With ωB97M-V/SMD//B3LYP-D4, we obtain for the first intermediate in the aqueous oxidation of the In-Sb bond of InCl2(H2O)-SbH2 (a cluster model of InSb) by H2O2 (3 further explicit waters, etchant at 1 mol/L, multistep oxidation; at this point: with the bond whole and no new group other than water on the metal after the oxidant has split) a In-Sb Wiberg bond order (bond to the leaving group) of 0.73, an intrinsic atomic orbital charge on the central In of 1.07 e and an intrinsic atomic orbital charge on the leaving Sb of 1.07 e.